r2SCAN+rVV10 gives the reaction PH2C(CH3)3(g) → PHC(CH3)3* + H* (dissociative adsorption; PHC(CH3)3 goes to the Ga atom and H to the Sb atom) at two bonded surface atoms (bare Ga and bare Sb) on clean GaSb(110) surface (slab model with a 1.58 nm² lateral cell) a R(P-Ga) in the transition-state geometry, new bond of 2.37 angstrom, a R(H-Sb) in the transition-state geometry, new bond of 1.87 angstrom, a TS bond length of the P–H bond that is cleaved of 1.96 angstrom and a lower bound on the magnitude of the imaginary frequency at the transition state of 674 cm-1.